Calculated properties

* amorphous SiO2, one HCl molecule, at one cell's bottleneck, in a ring of 9 Si and 9 O atoms, centred 2.05 Å from the nearest atom of the undisturbed glass, closest contact H to O 1.70 Å: PBE0-D3(BJ) on r²SCAN+rVV10 geometries (remark: not checked against measurements; a learned potential made the glass) barrier to permeation (highest point of the easiest path through the glass, relative to the free gas) 1.25 eV, barrier to diffusion (highest point of the easiest path through the glass, relative to the lowest site) 1.71 eV